Calculated properties

Q: What does r²SCAN+rVV10 give for Ba2AlBi2 [No. 72]?
A: The volume is 38.1 Å³ per atom.